Computed values

- trigonal ordered InTe0.5S2.5 in P3m1: r2SCAN+rVV10 ρ_calc 4.51 g/cc, decomposition energy (negative if stable) 45 meV atom⁻¹, energy of cohesion 3.33 eV per atom
- Cu2GaRh3O7 in P21/m, no spin: r2SCAN+U ρ_calc 6.72 g/cc
- orthorhombic Y3RuSb6 in Pbcm: r2SCAN+rVV10 ρ_calc 7.07 g/cc, decomposition energy (negative if stable) 118 meV atom⁻¹, energy of cohesion 4.46 eV per atom, density of states at the Fermi level 0.47 per eV per atom
- monoclinic Bi2O3 in Cm: r²SCAN ρ_calc 9.78 g/cc, decomposition energy (negative if stable) 48 meV atom⁻¹, energy of cohesion 3.85 eV per atom [lab value: Bi2O3 (P21/c): cohesive energy 3.61 eV per atom (heats of formation); Bi2O3 (α, P21/c): density 9.2 g/cm³ (directly measured density)]
- triclinic Cu3NiO5 in P-1: r2SCAN+U ρ_calc 6.26 g/cc, decomposition energy (negative if stable) 95 meV atom⁻¹
- cubic Zr6Ni18CuAl14 in Pm-3: r²SCAN ρ_calc 6.49 g/cc, decomposition energy (negative if stable) 72 meV atom⁻¹, energy of cohesion 4.99 eV per atom, density of states at the Fermi level 0.54 per eV per atom
- rhombohedral NbB6 in R-3m: r²SCAN ρ_calc 4.51 g/cc, decomposition energy (negative if stable) 82 meV atom⁻¹, energy of cohesion 6.49 eV per atom, density of states at the Fermi level 0.09 per eV per atom
- MgNi2Bi in P-3: r2SCAN+rVV10 ρ_calc 8.31 g/cc, decomposition energy (negative if stable) 99 meV atom⁻¹, energy of cohesion 3.60 eV per atom, density of states at the Fermi level 0.56 per eV per atom
- LiHg6Os7O24 in P-1: r2SCAN+rVV10 ρ_calc 10.78 g/cc, energy of cohesion 4.38 eV per atom, density of states at the Fermi level 0.081 per eV per atom
- triclinic Zn3Sn3P4 in P-1: r2SCAN+rVV10 ρ_calc 4.80 g/cc, decomposition energy (negative if stable) 20 meV atom⁻¹, energy of cohesion 3.17 eV per atom
- monoclinic Cu2MoO6 in C2/c: r²SCAN ρ_calc 4.31 g/cc, decomposition energy (negative if stable) 133 meV atom⁻¹, energy of cohesion 4.53 eV per atom, density of states at the Fermi level 0.05 per eV per atom
- orthorhombic Y5AsP3 in Cmcm: HSE06 ρ_calc 4.69 g/cc, decomposition energy (negative if stable) 15 meV atom⁻¹
- WBi in P3m1: r2SCAN+rVV10 ρ_calc 12.70 g/cc, decomposition energy (negative if stable) 50 meV atom⁻¹, energy of cohesion 5.42 eV per atom, density of states at the Fermi level 0.27 per eV per atom
- CuBi in R-3m: optB86b-vdW ρ_calc 9.99 g/cc, density of states at the Fermi level 0.32 per eV per atom
- hexagonal Cs35Au36 in P-6m2: r²SCAN ρ_calc 6.71 g/cc, decomposition energy (negative if stable) 13 meV atom⁻¹, energy of cohesion 2.42 eV per atom, density of states at the Fermi level 0.30 per eV per atom
- tetragonal SrMn3O4 in I-42m: r2SCAN+U ρ_calc 4.74 g/cc, decomposition energy (negative if stable) 76 meV atom⁻¹